Computed values

Compound  Case  Method  Remark  r_min(Ni–Si) measured from the solute [Å]  r_min(Ni–Ru) measured from the solute [Å]  r_min(Ni–N) measured from the solute [Å]  Atoms-in-molecules (AIM) charge of the Ni solute atom [e]  Hirshfeld magnetic moment of the Ni solute [μB]  V_Vor(Ni solute) [Å^3]
Ni at the coincidence interface of Ru(0001) with β-Si3N4(0001)  ground-state solute site, one solute per 1.58 nm² of interface, lattice-matched at 25:3 surface cells with a 30° twist, Si3N4 strained by 2.6% and 2.6%  DFT (r2SCAN)  an idealized interface, with no sites tried inside the Si3N4  2.18  2.51  3.01  -0.36  0.00  12.9